Calculated properties

| compound | symmetry | case | functional | remark | change in formation energy at a hydrostatic volume change of -1.5% (charge +1, Fermi level at the valence band top) [meV] | change in formation energy at a hydrostatic volume change of +1.5% (charge +1, Fermi level at the valence band top) [meV] | change in formation energy at -2% biaxial strain in the (001) plane (charge +1, Fermi level at the valence band top) [meV] | change in formation energy at +2% biaxial strain in the (001) plane (charge +1, Fermi level at the valence band top) [meV] | change in formation energy at -1% strain under uniaxial stress along [100] in the most favourable orientation (charge +1, Fermi level at the valence band top) [meV] | change in formation energy at +1% strain under uniaxial stress along [100] in the most favourable orientation (charge +1, Fermi level at the valence band top) [meV] |
|---|---|---|---|---|---|---|---|---|---|---|
| 4H-silicon carbide | #186 | Mg–F complex (Mg_Si–F_i), lowest formation energy configuration for each q | HSE06 | the spin is unsure; not checked against measurements | 332 | -325 | 646 | -523 | 174 | -91 |